First-principles data

## GeO4Zr (space group I41/a, No. 88), (101) surface plane, 8.8-Å-thick slab
r2SCAN meta-GGA results
IP: 6.36 eV

## ordered Cd0.75Hg0.25S0.5Te0.5 (space group P3m1, No. 156), (11-20) surface plane, 6.5-Å-thick slab
r2SCAN meta-GGA results
IP: 5.75 eV

## Br4HgPb2 (space group C2/m, No. 12), (001) surface plane, 21.7-Å-thick slab
PBEsol+D3 results
IP: 6.58 eV

## H6Li2Pt (space group Fm-3m, No. 225), (111) surface plane, 15.3-Å-thick slab
HSE06 hybrid DFT results
IP: 6.83 eV

## BeCdSe2 (space group Pna21, No. 33), (100) surface plane, 16.8-Å-thick slab
HSE06 hybrid DFT results
IP: 6.38 eV

## Br4I2K2Te (space group C2/m, No. 12), (001) surface plane, 6.4-Å-thick slab
vdW-DF-cx results
IP: 6.02 eV

## YInSe3 (space group R3c), (11-20) surface, 14.1 Å film
TASK results
IP: 6.12 eV

## SSb2Te2, atomically thin sheet
LAK results
remark: doubtful
IP: 5.45 eV

## MgSe4SiTl2 (space group I-42m, No. 121), (100) surface plane, 4.0-Å-thick slab
DFT (PBEsol) results
IP: 5.67 eV

## Mg3O8Sn5 (space group Cmm2, No. 35), atomically thin sheet, 2 monolayers
HSE06+D3 results
remark: doubtful
IP: 5.17 eV

## MgZnO2 (space group P4/nmm), (100) surface, 4.5 Å film
r2SCAN+rVV10 results
IP: 4.40 eV

## MnNaO4Rb2 (space group P21/m, No. 11), (010) surface plane, 14.9-Å-thick slab
r2SCAN+rVV10 results
IP: 3.85 eV

## Sr2Zn3O5 (space group Immm), (010) surface, 6.3 Å film
HSE12s results
IP: 5.42 eV

## ordered PbSe0.5Te0.5 (space group Pmn21, No. 31), (100) surface plane, 9.1-Å-thick slab
TM results
IP: 4.62 eV

## CsNaTe (space group P4/nmm, No. 129), (100) surface plane, 5.2-Å-thick slab
r2SCAN meta-GGA results
IP: 3.05 eV

## AgInSe3Sn (space group Cmcm, No. 63), (110) surface plane, 11.3-Å-thick slab
HISS results
IP: 6.02 eV

## F3HMgRb2 (space group Immm, No. 71), (100) surface plane, 4.0-Å-thick slab
DFT (PBEsol) results
IP: 4.44 eV

## BiGaTe2 (space group R-3m, No. 166), (10-10) surface plane, 7.6-Å-thick slab
TASK results
IP: 4.63 eV

## ordered Hg0.5Zn0.5S (space group Pna21, No. 33), (010) surface plane, 4.0-Å-thick slab
HSE06 hybrid DFT results
IP: 6.63 eV

## CuGeNO (space group Pmc21, No. 26), (010) surface plane, 6.7-Å-thick slab
HSE06 hybrid DFT results
IP: 6.19 eV

## Ge3N4, (0001) film, about 8 Å thick, with P for the outermost N
DFT (PBEsol) results
IP: 5.78 eV

## ordered SnS0.5Se1.5 (space group R-3m, No. 166), atomically thin sheet, 2 monolayers
rev-vdW-DF2 results
IP: 6.26 eV

## CaCdHP (space group P63mc, No. 186), (11-20) surface plane, 4.2-Å-thick slab
DFT (PBEsol) results
IP: 4.79 eV

## perovskite CdO3Sn, (100) surface plane, 5.6-Å-thick slab
DFT (PBEsol) results
IP: 6.27 eV